| formula | space group | case | functional | remark | result |
|---|---|---|---|---|---|
| the aqueous cleavage of the Hf-O bond of Hf(OH)3-OHf(OH)3 (a cluster model of HfO2) by oxalic acid | - | 3 further explicit waters, etchant at 1 mol/L, a path on which the metal first binds the new group | r²SCAN-D4/SMD//B3LYP-D4 | this method missed its lab check; the change with temperature is unreliable; the metal has fewer neighbors than in many solids, so may react far more easily than its film; the metal may hold too few waters; ωB97M-V's barriers on metals are below measured ones; forms with a further bridge, which can be much lower, were left out | log10 of the Eyring rate per bond in s⁻¹ (80 °C, 1 mol/L of etchant) 4.8 |
| diamond cubic Si | Fd-3m, No. 227 | C<sub>i</sub>–Pt<sub>Si</sub>, μ<sub>tot</sub>(q = 0) = 0 μB, μ<sub>tot</sub>(q = -1) = 1 μB, q = -1 in a metastable atomic configuration | DD-r²SCAN | the same atoms are lower as another defect; the spin is unsure; such values missed their lab check | emission width at 0 K (electron capture at charge 0) 0.09 eV; emission width at 0 K (hole capture at charge -1) 0.08 eV |
| gaseous Sc(vinyl)Cl2 | - | name: dichloro(vinyl)scandium | G0W0@ωB97X-D3(BJ)//ωB97X-D3(BJ) | not checked against measurements | binding energy of occupied level 1 (counted from the highest, with levels of like energy grouped) 10.5 eV; binding energy of occupied level 2 (counted from the highest, with levels of like energy grouped) 11.1 eV; binding energy of occupied level 3 (counted from the highest, with levels of like energy grouped) 11.7 eV; binding energy of occupied level 4 (counted from the highest, with levels of like energy grouped) 11.8 eV; binding energy of occupied level 5 (counted from the highest, with levels of like energy grouped) 12.2 eV; binding energy of occupied level 6 (counted from the highest, with levels of like energy grouped) 12.7 eV |
| InGaZnO<sub>4</sub> with an amorphous structure | - | H atom (neighbours Zn at 1.64 Å (which has 3 O), In at 2.08 Å (6 O); nearest O at 2.41 and 2.65 Å) at an O vacancy with one H 4.2 Å away (charge -1; as H on metal; the missing O was bonded to 2 In, 1 Ga and 1 Zn; the metals nearest to the vacant site are In at 1.6 Å, In at 2.0 Å, Zn at 2.2 Å, Ga at 3.3 Å and Ga at 3.4 Å) | r2SCAN meta-GGA | such values missed their lab check, which had only other elements; a learned potential made the glass; metals trap two of the electrons, and in HSE06 such forms are almost never as stable as charge +1 | quadrupole coupling C_Q of ²H 0.071 MHz; field-gradient asymmetry η 0.06 |
| Ag impurity in a Σ7 [-111](321) symmetric tilt boundary of BCC Mo | - | replacing Mo, 1.08 solute atoms per nm² | LAK + Landauer transport | the same calculation in r2SCAN missed its lab check on pure metals' clean boundaries; may not be converged | specific resistance added to the clean boundary's 0.064 fΩ m²; specific resistance 0.866 fΩ m²; mean electron reflection probability 49.8 %; Landauer conductance per area 0.5751 ×10¹⁵ S/m² |
| gas-phase dissociation WO2(NEt2)2 → WO2(NEt2) + NEt2 | - | - | ωB97M-V//ωB97X-D3(BJ) | not checked against measurements | bond dissociation energy at 0 K 3.82 eV |
| reaction Ir(cod)(Cp)* → Ir(cyclo[CCH2CH2CHCHCH2CH2CH])(Cp)* + H* on Ir(111) precovered with 5.6 CO per nm² | - | 1.61 nm² cell, cod: 1,5-cyclooctadiene | harmonic transition-state theory on r²SCAN+rVV10//rev-vdW-DF2 | the same calculation in rev-vdW-DF2 missed its lab check on clean surfaces' barriers; any barrier to entering the layer is left out; may be too fast, as any rise to the separated fragments isn't counted | log10 of the reaction probability per collision from the gas (300 °C, if the layer doesn't block it) 0.0 |
| monoclinic HfO<sub>2</sub> | - | W<sub>Hf</sub>–Ba<sub>Hf</sub>, most stable configuration of each charge state | DD-r²SCAN | not checked against measurements | relaxation volume (charge -2, Fermi level at the valence band top) 21.3 Å³; relaxation volume (charge -2, Fermi level at the conduction band bottom) 18.8 Å³ |
| amorphous In-Ga-Zn oxide (In:Ga:Zn = 3:2:1) | - | Ga atom (bonded to 4 O at 1.81 to 1.87 Å), defect-free, quenched sample 3 | LAK on r²SCAN geometries | such values missed their lab check; a learned potential made the glass | quadrupole coupling C_Q of ⁷¹Ga -15.4 MHz |
| interstitial Pt in fluorinated silica glass (SiOF) containing 7% F | - | E<sub>F</sub> = E<sub>g</sub>/2 above the VBM | r²SCAN+rVV10 on r²SCAN geometries | not checked against measurements; the glass is a bond-switching model | most stable charge state 0.00 e |
| amorphous InGaO_x (In/Ga = 1/2) | - | O atom (bonded to 2 In and 2 Ga at 1.87 to 2.36 Å), defect-free, melt-quenched sample 6 | r²SCAN with semicore states | such values missed their lab check; a learned potential made the glass | quadrupole coupling C_Q of ¹⁷O -2.56 MHz |
| H interstitial in an amorphous Sn-Zn mixed oxide (Sn:Zn = 1:1 by moles of metal) | - | mean over samples | HSE06 + transition-state theory with r²SCAN prefactors | a learned potential made the glass; the activation energy is too high, to judge by measurements on In-Ga-Zn oxides | log10 of the defect's diffusivity in cm²/s (at 100 °C, Fermi level at the conduction band minimum, with trapping at charge -1) -17.5; log10 of the defect's diffusivity in cm²/s (at 200 °C, Fermi level at the conduction band minimum, with trapping at charge -1) -14.2; log10 of the defect's diffusivity in cm²/s (at 300 °C, Fermi level at the conduction band minimum, with trapping at charge -1) -12.0; log10 of the defect's diffusivity in cm²/s (at 400 °C, Fermi level at the conduction band minimum, with trapping at charge -1) -10.5 |
| amorphous Ta<sub>2</sub>O<sub>5</sub> with a surface OH density of 4.7 nm⁻² | - | etch step *Ta + *OH + HF(g) → *Ta-F + H2O(g) (HF turning OH into H2O), r(Ta–O) 1.90, 1.90, 1.90, 2.04, 2.09 and 2.10 Å in the initial state, 1.27 nm² cell | r²SCAN+rVV10 | not checked against measurements; a better way to the gas may need less; one patch of a glass that a learned potential made; the surface is metastable, as it has a lower form | desorption energy of the gaseous product 1.32 eV |
| α-cristobalite SiO2(101) with 4.9 single silanols per nm² | - | C atom (in C6H18ClSb2Si2; bonded to 3 H and Si; one of 6 alike) of the adsorbed product of the step O-SbCl2* + Sb(SiMe3)3 → O-SbCl(Sb(SiMe3)2)* + SiMe3Cl (earlier: SbCl3 binds at O-H and loses Cl as HCl), coverage 0.61 per nm² | r²SCAN on r²SCAN+rVV10 geometries | the product may have lower forms; less sure, as electrons probably drifted into a level that the hole pulls down | Bader charge of C (with the core hole, counting its charge) -1.41 e; adsorbate's gain of Bader electrons with the core hole (which overstates the charge transfer) 0.09 |
| decomposition of surface-bound Rh(CH<sub>2</sub>CHCH<sub>2</sub>)(CO)<sub>2</sub> to surface-bound Rh(CH<sub>2</sub>CHCH)(CO)<sub>2</sub> and H on Si-terminated MnP-type RhSi(011) (b < a < c) bearing a Rh precoverage of 20.2 per nm² | - | simulation cell of 1.58 nm² in the surface plane | r²SCAN+rVV10//rev-vdW-DF2 | the same calculation in rev-vdW-DF2 missed its lab check on clean surfaces' barriers; the barrier may be too high, as the path starts above the reactants' lowest state; it binds differently on the clean surface | energy of the transition state less that on the clean surface, both relative to the gas -2.61 eV |
| HCOOH* → HCO* + OH* elementary step on ruthenium (0001) with 1.9 1,3-cyclohexadiene molecules per square nanometre | - | 1.59 nm² cell, chd: 1,3-cyclohexadiene | rev-vdW-DF2 | this method missed its lab check on clean surfaces' barriers; any barrier to entering the layer is left out | energy of the transition state relative to the gas-phase reactant -0.54 eV |
| amorphous InGaO_x (In/Ga = 2/1) | - | O atom (bonded to 1 In and 2 Ga; 2.20 Å from the defect) at interstitial H (charge +1; as a hydroxyl; nearest metals In at 2.6 Å, In at 2.6 Å, In at 2.8 Å, Ga at 2.8 Å and Ga at 3.0 Å) | r2SCAN meta-GGA | such values missed their lab check; a learned potential made the glass | quadrupole coupling C_Q of ¹⁷O 5.11 MHz; field-gradient asymmetry η 0.42 |
| α-quartz GeO2 | P3121 | S on O's site, net spin 0 μB at charge +2 and 1 μB at charge +1, in a metastable form at charge +1 | r2SCAN meta-GGA | it has rearranged away from the named sites; the same atoms are lower as another defect; such values missed their lab check | emission width at 0 K (hole capture at charge +1) 0.45 eV |
| zinc blende InP | F-43m, No. 216 | Sn<sub>In</sub>–O<sub>P</sub>, most stable configuration of each charge state | r2SCAN meta-GGA | the pair may not be bound | transition level above valence band (+2/0) 0.21 eV; pressure coefficient of the transition level's height above the valence band (+2/0) -26 meV/GPa; pressure coefficient of the transition level's depth below the conduction band (+2/0) 111 meV/GPa |
| Si<sub>2</sub>CN<sub>4</sub> | Aea2, No. 41 | point defect Sr<sub>Si</sub> | r2SCAN meta-GGA | - | unpaired electrons (charge -1) 1; unpaired electrons (charge -2) 0.0 |
| amorphous Ga-Zn oxide (Ga:Zn = 2:1) | - | O atom (of a hydroxyl; neighbours Ga at 2.00 Å (which has 4 O), Zn at 2.01 Å (4 O), Ga at 2.19 Å (3 O); H at 1.008 Å; 1.01 Å from the defect) at interstitial H (charge -1; as a hydroxyl; nearest metals Ga at 2.5 Å, Zn at 2.5 Å, Ga at 2.5 Å, Ga at 2.7 Å and Ga at 2.8 Å) | LAK ΔSCF on r²SCAN geometries | a learned potential made the glass; metals trap two of the electrons; without the cell's charged background, about 0.2 eV higher per unit of positive charge | core-level O 1s binding-energy shift (relative to its element's mean in the defect-free film) 1.39 eV |
| bare β-Ga2O3(010) | - | surface Ga atom (bonded to 3 O, and to Zn of the adsorbate; 0.1 Å below the adsorbate-free surface's top heavy atom) beside reacted ZnEt2 (split into C2H5Zn (on Ga and O) and C2H5 (on Ga)), coverage 0.73 per nm² | HSE06 ΔSCF on r²SCAN+rVV10 geometries | its lab check passed, but had no case like this; the surface is metastable, as it has a lower form; other products may be lower | core-level Ga 2p3/2 binding-energy shift (relative to the substrate's own line) 0.15 eV |
| (10-10) surface of AlN, capped with one NH<sub>2</sub> per top-layer Al and one H per top-layer N, in which 6.5 NH<sub>2</sub> per nm² have been replaced by Br | - | lateral cell area of 0.93 nm² | HSE06//r²SCAN+rVV10 | - | highest occupied level of the slab's upper half (relative to vacuum) -6.67 eV; lowest unoccupied level of the slab's upper half (relative to vacuum) -2.76 eV |
| 4H-SiC | P6<sub>3</sub>mc, No. 186 | vanadium on the Si site, 4H polytype, charge 0, spin 1/2, on the quasi-cubic site of Si, about Cs symmetry, nucleus: Si with 4 C at 1.87 to 1.89 Å, 3.09 Å from the atom with the most spin, mean of 2 alike, the higher in isotropic coupling's size of 2 such | r²SCAN on HSE06 geometries | - | net spin on the atom (in its Voronoi cell) 0.008 electrons |
| a Si dangling bond (backed by three C) with added NH2 near the interface of nitrided SiO2 on the polar faces of 4H-SiC | - | 0.7 Å into the 4H-SiC from interface 1, the Si face, (0001), of 4H-SiC against nitrided SiO2 | HSE06 hybrid DFT | one site in one model; one charge is only metastable; a lower structure may be missing; the passivant also bonds to other atoms; its rebonding leaves an atom further out short of a bond; its depth differs with its charge; this method missed its lab check | transition level above valence band of 4H-SiC (+2/0) -0.44 eV; transition level above valence band of 4H-SiC (+1/0) -2.52 eV |
| sapphire (Al<sub>2</sub>O<sub>3</sub>) | - | Cu<sub>i</sub>–Ca<sub>Al</sub>, charge +2, spin 1, about C1 symmetry, nucleus: O with 1 Cu at 1.92 Å and 4 Al at 1.93 to 2.13 Å, 1.92 Å from the atom with the most spin | r²SCAN on HSE06 geometries | - | quadrupole coupling eQVzz/h of ¹⁷O -3.28 MHz; net spin on the atom (in its Voronoi cell) 0.157 electrons |
| the aqueous equilibrium [Co(H2O)6]²⁺ + C9H6NO⁻ ⇌ [Co(C9H6NO)(H2O)4]⁺ + 2 H2O | - | ligand, in any protonation state: 8-hydroxyquinolinate | ωB97M-V/C-PCM//B3LYP-D4 with no outer waters | the same calculation in ωB97M-V/SMD missed its lab check | log10 of the binding constant at 25 °C 21.3 |
| Si<sub>3</sub>N<sub>4</sub> capped with SiO<sub>2</sub> | - | added Sb atom (bonded to 3 N at 2.06 to 2.18 Å; 6.6 Å into the amorphous Si3N4 from the interface) at a Si dangling bond (backed by three N) with Sb in place of the Si (charge 0; 6.6 Å into the amorphous Si3N4 from the interface) in a stack | HSE06 hybrid DFT | one small model of the interface | intrinsic-atomic-orbital (IAO) charge of Sb (ground state) 1.24 e |
| the gas-phase dissociation MnCp(CO)2(OH2) → MnCp(CO)2 + H2O | - | - | B2GP-PLYP-D3(BJ)//ωB97X-D3(BJ) | not checked against measurements; a ground state's spin is unsure; spin-contaminated | bond dissociation energy at 0 K 1.25 eV |
| TaH<sub>2</sub>F<sub>3</sub>···AlH<sub>2</sub>F product complex formed by gas-phase ligand exchange between TaHF<sub>4</sub> and AlH<sub>3</sub> | - | spin multiplicity 1 | ωB97X-D3(BJ) | - | F-Al Mayer bond order (additional bond between the two reactants) 0.61; total Hirshfeld charge on the first reactant's atoms -0.19 e |
| niobium nitride (Nb<sub>4</sub>N<sub>3</sub>) | I4/mmm, No. 139 | B trapped at a vacancy of Nb, the lowest of the inequivalent Nb sites, B next to 5 Nb, including the vacancy's formation, B taken from α-rhombohedral B, removed Nb referred to the pure element | r2SCAN meta-GGA | not checked against measurements; a site further from the vacancy may bind it more | solution energy (without zero-point energy) 0.83 eV |
| adsorbed layer of CN on Al-terminated Ni<sub>2</sub>Al<sub>3</sub>(10-11) | - | simulation cell of 1.21 nm² in the surface plane | optB88-vdW//rev-vdW-DF2 | not checked against measurements; the surface itself rearranges | mean formation energy per adsorbate (9.1 per nm², against CH4(g), NH3(g) and H2(g)) 2.23 eV; mean formation energy per adsorbate (9.9 per nm², against CH4(g), NH3(g) and H2(g)) 2.29 eV |